Simulation summary

Crystal	Symmetry	Method	Result
MnAl2(PO4)2(OH)2·8H2O	P-1	r2SCAN+U	elastic tensor component C$_{24}$ -7.8 GPa; elastic tensor component C$_{25}$ -1.4 GPa; elastic tensor component C$_{26}$ 1.5 GPa; elastic tensor component C$_{34}$ -8.5 GPa; elastic tensor component C$_{35}$ -3.4 GPa; elastic tensor component C$_{36}$ 1.7 GPa
beta-CuNa$_2$P$_2$O$_7$	-	r2SCAN meta-GGA	elastic tensor component C$_{44}$ 39.0 GPa; elastic tensor component C$_{55}$ 25.9 GPa; elastic tensor component C$_{66}$ 25.2 GPa; elastic tensor component C$_{15}$ 10.1 GPa; elastic tensor component C$_{25}$ -2.6 GPa; elastic tensor component C$_{35}$ 21.9 GPa
B11 ZrAg	P4/nmm	r2SCAN meta-GGA	elastic tensor component C$_{11}$ 158 GPa; elastic tensor component C$_{12}$ 92.3 GPa; elastic tensor component C$_{13}$ 95.9 GPa; elastic tensor component C$_{33}$ 154 GPa; elastic tensor component C$_{44}$ 71.4 GPa; elastic tensor component C$_{66}$ 67.9 GPa
C6H12CaMnO12	C2/c	r2SCAN+U+rVV10	elastic tensor component C$_{11}$ 36.7 GPa; elastic tensor component C$_{12}$ 31.8 GPa; elastic tensor component C$_{13}$ 13.8 GPa; elastic tensor component C$_{22}$ 83.1 GPa; elastic tensor component C$_{23}$ 19.5 GPa; elastic tensor component C$_{33}$ 72.5 GPa
CaLa2Cu6	P6/mmm	r2SCAN meta-GGA	elastic tensor component C$_{11}$ 105 GPa; elastic tensor component C$_{12}$ 75.7 GPa; elastic tensor component C$_{13}$ 48.4 GPa; elastic tensor component C$_{33}$ 73.5 GPa; elastic tensor component C$_{44}$ 16.2 GPa
Ti$_4$Ta$_2$C$_5$ (titanium tantalum carbide)	C2/m, no. 12	r2SCAN meta-GGA	elastic tensor component C$_{46}$ 23.9 GPa
C6H9NO5S	P21	r2SCAN+rVV10	elastic tensor component C$_{46}$ -0.9 GPa
La$_2$Al$_3$Si (lanthanum aluminum silicide)	Pmm2, no. 25	r2SCAN meta-GGA	elastic tensor component C$_{11}$ 164 GPa; elastic tensor component C$_{12}$ 39.5 GPa; elastic tensor component C$_{13}$ 42.4 GPa; elastic tensor component C$_{22}$ 96.4 GPa; elastic tensor component C$_{23}$ 39.4 GPa; elastic tensor component C$_{33}$ 168 GPa
Ti$_2$O$_9$P$_2$	P-1, no. 2	r2SCAN meta-GGA	elastic tensor component C$_{44}$ 24.2 GPa; elastic tensor component C$_{55}$ 42.1 GPa; elastic tensor component C$_{66}$ 23.7 GPa; elastic tensor component C$_{14}$ 2.8 GPa; elastic tensor component C$_{15}$ 33.1 GPa; elastic tensor component C$_{16}$ 10.0 GPa
MgGeB$_2$O$_6$	R-3, no. 148	r2SCAN meta-GGA	elastic tensor component C$_{15}$ -1.7 GPa
Cu-Zn-Al compound Cu$_5$ZnAl$_4$	P4/mmm, no. 123	r2SCAN meta-GGA	elastic tensor component C$_{11}$ 141 GPa; elastic tensor component C$_{12}$ 132 GPa; elastic tensor component C$_{13}$ 138 GPa; elastic tensor component C$_{33}$ 140 GPa; elastic tensor component C$_{44}$ 95.0 GPa; elastic tensor component C$_{66}$ 77.5 GPa
CsNdP4O12	P21	r2SCAN meta-GGA	elastic tensor component C$_{44}$ 34.9 GPa; elastic tensor component C$_{55}$ 26.0 GPa; elastic tensor component C$_{66}$ 28.9 GPa; elastic tensor component C$_{15}$ 2.6 GPa; elastic tensor component C$_{25}$ 9.1 GPa; elastic tensor component C$_{35}$ -1.3 GPa